With HSE06, we obtain for P on Si's site next to vanadium (V, which isn't a vacancy) on Si's site in 4H-SiC (space group P63mc) (4H polytype, charge +1, spin 1/2, on the quasi-cubic site of Si and the quasi-cubic site of Si, about C1 symmetry, nucleus: Si with 4 C at 1.87 to 1.89 Å, 3.15 Å from the atom with the most spin) (remark: the isotropic part lacks core polarization) a ²⁹Si isotropic hf coupling (A$_{xx}$ + A$_{yy}$ + A$_{zz}$)/3 of -27.9 MHz and an anisotropic ²⁹Si hyperfine constant b (A∥ = a + 2b) of -1.90 MHz.